{"formula": "bare NiAl(110)", "case": "reaction Hf(NMe2)4 → C8H23HfN4* + H* (by C-H scission; Hf(NMe2)4 = tetrakis(dimethylamido)hafnium) at a full inhibitor layer of aniline (bound by aniline → C6H6N* + ½ H2; 4.3 per nm²), less one molecule per cell,, 0.92 nm² cell, gas at 10 Pa", "xc": "transition-state theory on rev-vdW-DF2//r²SCAN+rVV10", "remark": "not checked against measurements; a product has no bond to the surface, and might desorb; with estimated vibrations", "log10(k_rev/s⁻¹) at 250 °C": 7.0}